DFT results

compound	system	theory	length of the shortest adsorbate-to-surface N-Ru bond [Å]
NH2 on an otherwise clean Ru(0001) surface	coverage 0.99 per nm², intact	RPBE	2.13